First-principles data

At the r2SCAN+rVV10 level, As41Ge28Te24Se7 glass (remark: a learned potential made the glass) shows a harmonic lattice specific heat CV at 500 K of 0.281 J/g·K and a harmonic lattice specific heat CV at 600 K of 0.283 J/g·K.

At the r2SCAN+rVV10 level, Sn5Se95 glass (remark: a learned potential made the glass; its conductivities tend to be high) shows a Cahill–Pohl κ_min at room temperature of 0.23 W m-1 K-1, a κ_min (Cahill-Pohl, high-T limit) of 0.23 W m-1 K-1, a longitudinal wave velocity of 2.01 km s⁻¹ and a transverse sound velocity of 1.05 km s⁻¹.

At the r2SCAN+rVV10 level, Si24Se76 glass (remark: a learned potential made the glass) shows an optical relative permittivity ε_opt of 5.05 and an εs of 6.36.

At the r2SCAN with HSE06's shift level, Si0.29B0.28Al0.27Zr0.16O1.276N0.299 glass (remark: a learned potential made the glass) shows a theoretical Tauc band gap of 4.562 eV and a n (λ = 633 nm) of 1.753.

According to r2SCAN+rVV10, 22GeO2·78TeO2 glass (remark: a learned potential made the glass; this method failed its lab check; its conductivities tend to be low) has an Allen-Feldman thermal conductivity at 600 K of 0.562 W m-1 K-1.

At the r2SCAN+rVV10 level, Ge27Si20Te53 glass (remark: a learned potential made the glass) shows a mass density of 4.83 g/cm³.

According to r2SCAN+rVV10, As22Se49S29 glass (remark: a learned potential made the glass; this method failed its lab check; its conductivities tend to be low) has a thermal conductivity at room temperature from Allen-Feldman theory of 0.134 W m-1 K-1 and a heat diffusivity at room temperature of 0.101 mm²/s.

At the r2SCAN+rVV10 level, amorphous Si58Mg42 oxide (remark: a learned potential made the glass) shows a harmonic lattice specific heat CV at 500 K of 1.01 J/g·K and a harmonic lattice specific heat CV at 600 K of 1.07 J/g·K.

At the r2SCAN+rVV10 level, Sb31As13Se56 glass (remark: a learned potential made the glass; this method failed its lab check; its conductivities tend to be low) shows an Allen-Feldman thermal conductivity at 100 K of 0.147 W m-1 K-1, an Allen-Feldman thermal conductivity at 150 K of 0.156 W m-1 K-1, an Allen-Feldman thermal conductivity at 200 K of 0.160 W m-1 K-1, an Allen-Feldman thermal conductivity at 250 K of 0.162 W m-1 K-1, an Allen-Feldman thermal conductivity at 400 K of 0.164 W m-1 K-1 and an Allen-Feldman thermal conductivity at 500 K of 0.165 W m-1 K-1.

At the r2SCAN with HSE06's shift level, Ge42Se30S28 glass (remark: a learned potential made the glass) shows a n (λ = 1550 nm) of 2.746.

According to hybrid DFT (HSE06), a hafnium substitutional on aluminum (Hf_Al) in Al50N50 glass (⟨…⟩ over sites) (remark: this method failed its lab check in oxides; a learned potential made the glass; only 3 of 6 sites gave a value) has a defect U_eff, charge state 0 of 0.29 eV.

According to r2SCAN+rVV10, B0.5Y0.32Al0.18O1.091N0.273 glass (remark: a learned potential made the glass) has an average Z*(Al) of 2.76 e, an average Z*(B) of 2.10 e, an average Z*(N) of -2.15 e, an average Z*(O) of -1.96 e and an average Z*(Y) of 3.69 e.